Computed values

## In6PSb5 (C2), (100) surface plane, 20.4 Å thick layer
MS-PBEl results
conduction band minimum below the vacuum level: 4.18 eV

## Mg2TaPd9 (P4/mmm), substitutional indium on the magnesium site, 1 in every 8 substituted
rev-vdW-DF2 results
remark: doubtful: it includes the strain energy of another functional's geometry
substitution energy: -0.06 eV

## TiSn2TaSe8 (C2/m), neutral Sn-on-Se antisite (site 3 of 4), 24-atom cell
optB88-vdW results
N(E) within ~0.4 eV of E_F: 0.406 states/eV per atom

## In4GaP4As (I-4m2), (100) surface, 4.1 Å film
DFT-PBEsol results
computed energy gap: 1.22 eV